Computed values

| crystal | space group | functional | remark | B/G ratio | longitudinal acoustic velocity [km/s] | speed of sound (transverse waves) [km/s] | average sound velocity [km/s] | TD [K] | theoretical minimum κL [W/(m·K)] |
|---|---|---|---|---|---|---|---|---|---|
| Y5BiTe5 | C2/m | r2SCAN+rVV10 | metallic, and in good metals electrons carry most of the heat | 1.61 | 3.95 | 2.30 | 2.55 | 240 | 0.48 |
| triclinic intermetallic Ba₁₃Au₂ | #2 | r²SCAN | metallic, and in good metals electrons carry most of the heat | 1.88 | 1.98 | 1.10 | 1.23 | 93 | 0.15 |
| tetragonal cadmium zinc thiocyanate (CdZn(SCN)₄) | #82 | r²SCAN | - | 1.96 | 2.46 | 1.35 | 1.51 | 165 | 0.39 |
| monoclinic Zr₂Ir₂BiSb (zirconium iridium bismuth antimonide) | #6 | r²SCAN | - | 2.21 | 4.64 | 2.47 | 2.76 | 294 | 0.68 |
| CaLaAuSi3 | Fmmm | r²SCAN | metallic, and in good metals electrons carry most of the heat | 1.56 | 5.25 | 3.09 | 3.42 | 365 | 0.81 |
| orthorhombic intermetallic BaPtAuAl₅ | #44 | r²SCAN | metallic, and in good metals electrons carry most of the heat | 1.47 | 4.74 | 2.83 | 3.13 | 343 | 0.78 |
| Zr2TeS3 | C2/m | r2SCAN+rVV10 | - | 1.46 | 3.55 | 2.12 | 2.35 | 238 | 0.50 |
| tetragonal intermetallic NiIr₂Pt | #99 | r²SCAN | metallic, and in good metals electrons carry most of the heat | 1.85 | 5.01 | 2.81 | 3.13 | 390 | 1.0 |